- Ag₂ZnSiSTe₃ (space group Cm): r2SCAN meta-GGA Zn-site bond length averaged over the 3 nearest neighbours 2.587 Å
- La₃Zn₂Ga₂ (space group C2/m): r2SCAN meta-GGA Zn-site bond length averaged over the 3 nearest neighbours 2.629 Å